Computed values

At the r²SCAN+D4, averaged at 300 K level, CuZnSeBr (Pmmn) shows a mean hole effective mass mh* of 0.97 mₑ.
At the r²SCAN+D4, averaged at 300 K level, ZnIBr (Pmmn) shows a mean hole effective mass mh* of 1.00 mₑ.
According to a calculation of effective masses (r²SCAN on HSE06+D3's structure, without spin-orbit coupling), Hf5Se2S13 (P21/m) has a mean hole effective mass mh* of 0.83 mₑ, a DOS effective mass of electrons mde of 1.11 mₑ, a lightest principal electron mass of 0.15 mₑ, an effective electron mass mn* in the direction of largest mass of 2.33 mₑ, an energy separation to the next conduction band at the CBM of 0.07 eV and a density of states effective mass of holes mdh of 1.67 mₑ.
At the r²SCAN, averaged at 300 K level, PbGa2Br8 (C2/m) shows a mean hole effective mass mh* of 3.77 mₑ.
At the r²SCAN+rVV10, averaged at 300 K level, YCuTe2 (P3m1) shows a mean hole effective mass mh* of 0.44 mₑ.
At the r²SCAN, averaged at 300 K level, AgCuI2 (Pccm) shows a mean hole effective mass mh* of 1.11 mₑ.
According to r²SCAN+rVV10, averaged at 300 K, vacancy-ordered double perovskite cesium hexaiodohafnate has a mean hole effective mass mh* of 1.11 mₑ.
At the r²SCAN+rVV10, averaged at 300 K level, Cr2S2ICl (Pmm2) shows a mean hole effective mass mh* of 1.20 mₑ.